With PBE, we obtain for the 2H-gallium antimonide (11-20) surface (film thickness 8.8 Å) an average nearest-neighbor distance ⟨d_NN⟩ of 2.663 Å, a separation of the film's two opposite outermost atomic planes of 7.056 Å and a shortest nearest-neighbor distance of 2.645 Å.

With MACE-MPA-0+D3(BJ) (machine-learned potential), we obtain for a neutral tin vacancy in O4 Si1 Sn1 [Cmmm, no. 65] (supercell size: 24 atoms, reference: pure elements) a formation energy E_f of 9.0 eV.

With HSE06@PBE, we obtain for a nanosheet of Ga2 S1 Se1 [P3m1, no. 156] (3-layer-thick film) a calculated electronic band gap of 2.1 eV.

With PBE, we obtain for a neutral zirconium vacancy in W2 Zr1 [Fd-3m, no. 227] (W-rich case, periodic cell with 24 atoms) a formation energy E_f of 5.8 eV.

With r²SCAN+D3(BJ), we obtain for a nanosheet of S1 Se3 Sn2 [Cm, no. 8] (2-layer-thick film) (remark: doubtful) an E_vac − E_VBM of 6.3 eV.

Calculations on the Mn1 Na1 P1 (100) surface [P4/nmm, no. 129] (film thickness 3.8 Å) with PBE yield an average DOS within approximately ±0.2 eV of the Fermi level of 0.679 states/eV per atom, a spin polarization around the Fermi energy of -61.43 % and a max. atomic spin moment m_s of 2.689 μ_B.

With TPSS, we obtain for Te substituting for S (site 4 of 4) in TaW2MoS8 [P-6m2] (1 in 24) an average DOS within approximately ±0.4 eV of the Fermi level of 0.186 states/eV per atom.

Calculations on a substitutional lanthanum impurity at the yttrium site in FeB-type YNi (on 1 of 16 sublattice sites) with r2SCAN yield an average DOS within approximately ±0.4 eV of the Fermi level of 0.712 states/eV per atom.